Simulation summary

HSE06 on r2SCAN geometries predicts that AlP (F-43m) with O on 6.25% of the P sites (1.5×10²¹ cm⁻³) (periodic array of neutral dopants, at the undoped r2SCAN lattice, site symmetry 3m, no spin-orbit coupling) (remark: not checked against measurements) has a calculated band gap of the undoped host of 2.284 eV. HSE06 on r2SCAN geometries gives MgZnO2 (Pmc21) with Nb on 12.5% of the Zn sites (2.6×10²¹ cm⁻³) (ordered alloy, periodic array of neutral dopants, at the undoped r2SCAN lattice, site symmetry m, no spin-orbit coupling) (remark: not checked against measurements) a calculated band gap of the undoped host of 3.845 eV. LAK on r2SCAN geometries predicts that GaSb (space group F-43m) doped with 5.5×10²⁰ cm⁻³ Pb occupying 3.12% of the Ga sublattice (regular array of uncharged dopant atoms, r2SCAN+rVV10-optimized cell of the undoped host, spin-orbit effects omitted) (remark: not checked against measurements) has a calculated band gap of the undoped host of 0.762 eV. r²SCAN predicts that diamond-structure Si (Fd-3m) in which Mn replaces 0.781% of the atoms (N_Mn = 3.9×10²⁰ cm⁻³) (without spin-orbit coupling, periodic arrangement of neutral dopant atoms, undoped bulk r2SCAN cell dimensions) (remark: not checked against measurements) has a calculated band gap of the undoped host of 0.779 eV. r²SCAN gives Si3Ge (P-4m2) with Se on 6.25% of the Ge sites (7.5×10²⁰ cm⁻³) (ordered alloy, periodic array of neutral dopants, at the undoped r2SCAN lattice, no spin-orbit coupling) (remark: not checked against measurements) a calculated band gap of the undoped host of 0.553 eV. TASK on r2SCAN geometries predicts that cubic SrTiO₃ (Pm-3m) containing 6.2×10²⁰ cm⁻³ substitutional W on Ti sites (3.7% site fraction) (without spin-orbit coupling, periodic arrangement of neutral dopant atoms, undoped bulk r2SCAN cell dimensions) (remark: not checked against measurements) has a calculated band gap of the undoped host of 2.708 eV. r²SCAN gives Zn₂SnO₄ (P₄₁₂₂) doped to 3.1×10²¹ cm⁻³ with Ce on the Zn sublattice (12.5% of sites) (ordered array of neutral impurities, 4 nearest-neighbor O, pure host's r2SCAN lattice, spin-orbit coupling neglected) (remark: not checked against measurements) a calculated band gap of the undoped host of 2.006 eV.